DFT results

Q: What does rev-vdW-DF2//r²SCAN+rVV10 give for the ligand transfer O* + CCl4 → O-CCl3* + Cl*, which hands Cl to a top Zr atom (originally bonded to 6 O) on clean (1̄11)-oriented slab of monoclinic ZrO₂ (1.33 nm² surface cell) (remark: not checked against measurements; the ligand ends on another atom)?
A: The reaction energy from the separated reactants to the product is -2.86 eV.

Task: estimate the DFT (LDA) result for perovskite SrTiO3 ((110) film clamped to the lattice of LaNiO3, space group Imma) (remark: not checked against measurements).
Answer: ΔE_strain relative to the unstrained structure 75.8 meV per formula unit, mean in-plane stress σ∥ (tension positive) -9.4 GPa and epitaxial strain (biaxial, positive if tensile) -2.46 %

Task: estimate the ωB97X-D3(BJ) result for gaseous AuMe(PMe3) (name: methyl(trimethylphosphine)gold).
Answer: charge on the Au atom from Hirshfeld population analysis (HPA) 0.05 e, total Hirshfeld charge of the methyl group -0.29 e and Hirshfeld charge on the trimethylphosphine ligand 0.24 e

Task: estimate the r²SCAN+rVV10 result for adsorbed SbH₃ on alpha-cristobalite SiO₂(101), 4.9 single SiOH/nm² (molecularly adsorbed at 0.61 per nm²).
Answer: surface deformation energy 0.00 eV, deformation energy of the adsorbate 0.00 eV, interaction energy of the deformed adsorbate and surface -0.26 eV, non-local van der Waals contribution to the adsorption energy -0.16 eV, change in vibrational zero-point energy (ZPE) due to adsorption 0.03 eV and highest harmonic wavenumber of the adsorbate 1955 1/cm

Q: What does LAK on r²SCAN geometries give for an In atom (bonded to 5 O and 1 H; to 6 O without the defect; 1.89 Å from the defect) at an O vacancy holding two H (charge 0; as two H on metals; the missing O was bonded to 2 In and 1 Ga; nearest metals Ga at 1.8 Å, In at 2.1 Å, Zn at 3.0 Å, In at 3.2 Å and Zn at 3.4 Å) in amorphous In-Ga-Zn oxide (In:Ga:Zn = 5:1:6) (remark: such values missed their lab check, which had only other elements; a learned potential made the glass; includes a lasting rearrangement of the glass)?
A: The ¹¹⁵In quadrupolar coupling constant C_Q is 141 MHz.

Q: What does r²SCAN on r²SCAN+rVV10 geometries give for a C atom (in C2H5S; bonded to 3 H and C) of reacted EtSH (split into C2H5S (on Zn) and H (on O)) on bare amorphous InGaZnO4 (coverage 0.86 per nm²) (remark: one small patch, and a learned potential made the glass; other products may be lower)?
A: The Bader atomic charge q(C) in the electronic ground state is 0.03 e, the net Bader charge of the core-ionized carbon atom, core-hole charge included is -1.10 e and the adsorbate Bader electron gain in the core-hole state (overstates charge transfer) is 0.16.

Task: estimate the r²SCAN+rVV10 result for polar Pca2₁ ZrO₂ containing Mg on 3.12% of cation sites together with compensating O-site vacancies on 1.56% of O sites ((111) epitaxial film, biaxial strain of -2%, alloy modelled by one Zr₃₁MgO₆₃ SQS, spatially uniform switching where the spacer layers turn polar and the polar layers turn into spacers) (remark: not checked against measurements).
Answer: polarization reversal barrier 39.3 meV per formula unit, reaction energy of polarization switching, E_final − E_initial, without dopant rearrangement 27.0 meV per formula unit, Ps along c (ΔP/2) 53.8 μC cm⁻² and out-of-plane Ps 32.1 μC cm⁻²

Q: What does CCSD(T)//ωB97X-D3(BJ) give for the gas-phase dissociative ionization e⁻ + nPrNH2 → C2H5⁺ + CH2NH2 + 2 e⁻ (parent molecule: propylamine)?
A: The reaction threshold energy from thermochemistry at 0 K is 11.54 eV.

Q: What does HSE06 on r²SCAN+rVV10 geometries give for (Li, Zr)-codoped GaN in the rocksalt structure (2.08% and 4.17% of cation sites, respectively) (fully relaxed Ga₄₅Zr₂LiN₄₈ supercell, one special quasi-random structure) (remark: not checked against measurements)?
A: The valence band offset relative to the wurtzite phase (anion-aligned) is -0.21 eV and the CBO with respect to the wurtzite phase (anion-aligned, positive if higher than in wurtzite) is -1.19 eV.

Q: What does harmonic transition-state theory on r²SCAN+rVV10//rev-vdW-DF2 give for the reaction Ru(Me-amd)* → Ru* + Me-amd* on Ru/Si-terminated CsCl-type RuSi(110) (Me-amd: N,N'-dimethylacetamidinate) (remark: the same calculation in rev-vdW-DF2 missed its lab check on barriers)?
A: The log10(kf/s⁻¹) at 200 °C is 4.2, the log10(kf/s⁻¹) at 300 °C is 5.4, the log10(kf/s⁻¹) at 400 °C is 6.2 and the log10(k_rev/s⁻¹) at 300 °C, per site at unit coverages is 7.8.

Q: What does DFT-r2SCAN give for an O atom (bonded to 4 Zn; 3.67 Å from the defect) at interstitial H (charge -1; as a hydroxyl; nearest metals Zn at 2.2 Å, Zn at 2.3 Å, In at 2.5 Å, Zn at 2.7 Å and Zn at 2.9 Å) in a-InGaZnO (In:Ga:Zn = 1:1:4) (remark: such values missed their lab check; a learned potential made the glass; metals trap two of the electrons, and in HSE06 such forms are almost never as stable as charge +1; includes a lasting rearrangement of the glass; the sign means little, as η is near 1)?
A: The ¹⁷O quadrupole coupling constant (C_Q) is 2.39 MHz and the EFG tensor asymmetry is 0.93.

Q: What does r²SCAN ΔSCF on r²SCAN+rVV10 geometries give for a C atom (in C5H8O2; bonded to 3 H and C; one of 2 alike) of reacted acetylacetone (enol) (inserted into a surface Ge-Si bond) on (100) surface of Si₀.₅Ge₀.₅ with each dimer capped by OH at silicon and H at germanium, the groups alternating sides along the row (coverage = 0.82/nm2) (remark: not checked against measurements; one random arrangement of the alloy; other products may be lower)?
A: The ΔBE(C 1s) vs. C bonded to 3 H and C in Hacac(g) (heavy neighbor at 1.50 Å) is -2.02 eV, the initial-state part of the C 1s shift (relative to C bonded to 3 H and C in gaseous Hacac, 1.50 Å from its heavy neighbour) is -0.16 eV and the final-state (screening) part of the C 1s shift (relative to C bonded to 3 H and C in gaseous Hacac, 1.50 Å from its heavy neighbour) is -1.86 eV.

Task: estimate the transition-state theory on HSE06-D3(BJ)//r²SCAN+rVV10 result for the etch step (*N)SiF3 + HCl(g) → *NH + SiClF3(g) (HCl breaking the last Si-N back bond; once the site has reacted with 2 HF) on a-Si₃N₄ with 4.3 NH₂/nm² and 4.3 NH/nm² (at the Si atom initially coordinated to three F at 1.58, 1.58 and 1.58 Å and one N at 1.67 Å, breaking the 1.67 Å bond, 1.16 nm² supercell) (remark: r2SCAN+rVV10 missed its lab check on barriers; its edge-sharing tetrahedra may be unusually reactive; one patch of a glass that a learned potential made; one site of one small amorphous model; the surface is metastable, as it has a lower form).
Answer: common logarithm of the rate in s⁻¹ per empty site for crossing the barrier from the gas at 1 Torr and 25 °C -6.7, common logarithm of the rate in s⁻¹ per empty site for crossing the barrier from the gas at 1 Torr and 250 °C -3.1, common logarithm of the rate in s⁻¹ per empty site for crossing the barrier from the gas at 1 Torr and 600 °C -1.0, decadic logarithm of the barrier-crossing rate constant in s⁻¹ from the adsorbed state at 25 °C -1.5, decadic logarithm of the barrier-crossing rate constant in s⁻¹ from the adsorbed state at 250 °C 3.8 and decadic logarithm of the barrier-crossing rate constant in s⁻¹ from the adsorbed state at 600 °C 6.6

Task: estimate the optB88-vdW//r²SCAN+rVV10 result for the reaction [C2H6N]* + Mo(C6H6)2 → [C2H6N]Mo(C6H6)* + C6H6 at a full inhibitor layer of bis(dimethylamino)dimethylsilane (bound by SiMe2(NMe2)2 → SiC4H12N* + C2H6N*; 1.1 per nm²) on TiN (100), bare (1.78 nm² supercell) (remark: not checked against measurements; a structure isn't fully relaxed; other bonds change too).
Answer: reaction energy to the fully separated products, referenced to the separated reactants -0.49 eV

Q: What does r²SCAN+rVV10 give for a single W adatom on one layer of pseudomorphic Zn on Cu(111) (remark: not checked against measurements; the adatom is metastable, as it's lower once it enters or rearranges the surface; functionals disagree on its spin; the added element's arrangement is assumed)?
A: The Ea for hopping along the fast-diffusion direction is 0.447 eV.

Q: What does DFT-PBEsol give for the CsCl-type RuAl(110) / C11b MoSi2(110) junction (bottom-to-top order, 11:8 surface-cell match, maximum strain 2.1%, 13° twist between close-packed rows of successive crystals) (remark: the same calculation in r2SCAN missed its lab check; an idealized interface)?
A: The work of adhesion of MoSi₂ on RuAl is 3.93 J m⁻².

Q: What does ωB97M-V//ωB97X-D3(BJ) give for formation of the H⁺ fragment ion from gaseous C₂H₅F⁺ by neutral loss of CH₃CHF (parent molecule: fluoroethane) (remark: not checked against measurements)?
A: The 0 K dissociation energy is 6.30 eV.

Q: What does B3LYP-D4/C-PCM with no outer waters give for [MoF₅(H₂O)]²⁻(aq) (octahedral quartet, three unpaired electrons)?
A: The shortest Mo–F bond distance is 2.039 Å, the length of the longest molybdenum–fluorine bond is 2.068 Å and the d(Mo–OH2) is 2.247 Å.

Task: estimate the ωB97M-V//ωB97X-D3(BJ) result for ion-pair production in the gas phase (e + Ru(O₂CH)₂ → Ru(O₂CH)⁺ + O₂CH⁻ + e) (remark: not checked against measurements).
Answer: reaction threshold energy from thermochemistry at 0 K 8.80 eV

Q: What does rev-vdW-DF2//r²SCAN+rVV10 give for the etch step (*Ge)3GeF + H2O(g) → (*Ge)2GeF(OH) + *GeH (H2O breaking the Ge-Ge back bond) on Ge(111) surface with each topmost Ge atom bonded to one H atom (1.25 nm² surface cell) (remark: r2SCAN+rVV10 missed its lab check on barriers)?
A: The activation energy from the adsorbed state is 1.91 eV, the energy of the transition state with respect to the infinitely separated reactants is 1.62 eV and the reverse activation barrier is 1.03 eV.

Q: What does a collision-limit estimate on ωB97M(2)//PBE0-D3(BJ) give for the gas-phase reaction GaF → Ga + F (remark: not checked against measurements)?
A: The log10 of the upper-bound first-order rate constant (s⁻¹) in the high-pressure limit at 200 °C is -48.9, the log10 of the upper-bound first-order rate constant (s⁻¹) in the high-pressure limit at 300 °C is -37.7 and the log10 of the upper-bound first-order rate constant (s⁻¹) in the high-pressure limit at 400 °C is -29.8.

Task: estimate the rev-vdW-DF2 result for CH3C(C)CH2 adsorbed on Mo(110).
Answer: shortest C-Mo distance (adsorbate C, surface Mo) 2.08 Å, shortest H-Mo distance (adsorbate H, surface Mo) 2.05 Å, d_max(C-C) within the adsorbate 1.50 Å and max. C-H bond length (adsorbate) 1.15 Å

Task: estimate the r²SCAN+rVV10 with HSE06 band edges result for Na on Al's site in AlSb in F-43m (remark: spin-orbit coupling matters here, and is left out).
Answer: transition level ε(-1/-2) measured from the VBM 0.90 eV and transition level ε(-1/-2) measured down from the CBM 0.86 eV

Q: What does r²SCAN+rVV10 give for the band of the O-H stretch of hydrogen-bonded OH bonded to two Al (one mode per cell) at the reacting site after the step O-H* + O-HfCl3* → (O)2HfCl2* + HCl (earlier: HfCl4 binds at O-H and loses Cl as HCl) on hydroxylated α-Al₂O₃(0001) surface with 15.3 bridging OH groups per nm² (cell area 1.4 nm²) (remark: the product may have lower forms)?
A: The bond length averaged over the stretching bonds is 0.969 Å, the Cartesian force constant of the bonded pair projected onto the bond axis is 45.6 eV/Å² and the H-bond contact distance between H and O is 2.12 Å.

Task: estimate the PBE0-D3(BJ) result for the gas-phase reaction InH2(NH2) → InH2 + NH2.
Answer: In-N bond length to the leaving ligand in the reactant 2.009 Å, total Wiberg-Mayer bond order to the leaving ligand 1.03, relaxed stretching force constant of the bond being broken 306 N/m, Q_Bader(L), L = leaving ligand, reactant geometry -0.56 e and vertical electronic dissociation energy (unrelaxed fragments) 337 kJ mol⁻¹

Task: estimate the RPBE at r²SCAN's lattice result for Si-site vanadium next to H in an interstitial position in 4H-SiC in P6₃mc, hexagonal (4H polytype, charge 0, Cs symmetry, local vibrational mode: the 2nd highest of 3, a bend or wag of H across its bond to C).
Answer: harmonic wavenumber ν̃ 1358 1/cm

Task: estimate the a collision-limit estimate on PBE0-D3(BJ) with Lindemann falloff result for the gas-phase reaction Ru(C6H6)(chd) → Ru(C6H6) + chd (chd: 1,3-cyclohexadiene) (remark: not checked against measurements; the products need a change of spin).
Answer: log10 of an upper bound on the rate constant in s⁻¹ at 300 °C, in 100 Pa of N₂ -11.0

Q: What does DFT-HSE06 give for an O vacancy in the near-interface region of crystalline monoclinic HfO₂(001) on amorphous SiO₂ (0.7 Å into monoclinic HfO₂ from interface 1, site bonded to 2 Hf) (remark: one site in one model)?
A: The net spin magnetic moment in charge state +1 is 1 μB, the d_min(Hf–Hf) across the vacancy, q = +1 is 3.63 Å and the Hirshfeld spin population of the most spin-polarized atom, Hf, charge state +1 is 0.38 μB.

Q: What does r²SCAN+rVV10 give for the reaction MgCl* + F* → Mg vacancy + MgFCl(g) at a top Mg atom (originally bonded to 5 F) on MgF₂ (110) surface (1.58 nm² surface cell) (remark: not checked against measurements; a state may be metastable)?
A: The energy to desorb the etch product is 5.14 eV.

Task: estimate the r²SCAN with a full core hole result for an O atom (neighbours In at 2.11 Å (which has 5 O), In at 2.12 Å (6 O), In at 2.21 Å (6 O), In at 2.45 Å (6 O)) in amorphous In-Ga oxide (In:Ga = 3:1) (defect-free, quenched sample 2, 1 eV broadening, energy scale calibrated to ZnO's measured peak) (remark: such values missed their lab check; a learned potential made the glass).
Answer: E_onset (O K-edge, σ = 0.25 Mb) 531.44 eV, normalized first moment of the O K-edge XAS spectrum over 528–548 eV 538.15 eV, O K-edge XAS peak position (1st of 2 peaks) 533.2 eV and O K-edge photoabsorption peak location (no. 2 of 2) 539.2 eV

Task: estimate the LC-ωPBE-D3(BJ)/SMD//B3LYP-D4 with no outer waters result for the aqueous conversion of [Sr(HPO4)(H2O)7] (square antiprismatic, singlet, ligand bound by 1 phosphoryl O, protonated at phosphoryl O) to [Sr(HPO4)(H2O)6] (dodecahedral, singlet, ligand bound by 2 phosphoryl O, protonated at phosphoryl O) (balanced by liquid water; ligand, in any protonation state: phosphate) (remark: not checked against measurements).
Answer: standard-state Gibbs free energy change (25 °C) 1.6 kJ mol⁻¹

Q: What does r²SCAN + a Boltzmann size-effect model give for YPd in Cmcm ((111) top surface, current along [1-10], single crystal with fully diffuse surfaces) (remark: not checked against measurements; its bulk resistivity comes from a calculation that missed its lab check)?
A: The 295 K resistivity of a 5 nm-thick film is 53.4 uOhm cm, the 295 K resistivity of a 10 nm-thick film is 39.2 uOhm cm and the 295 K resistivity of a 20 nm-thick film is 32.0 uOhm cm.